DFT results

Task: estimate the r²SCAN result for FePd2Ni5 intermetallic in I4/mmm (remark: without LO-TO splitting).
Answer: ω_max(Γ) 283 cm⁻¹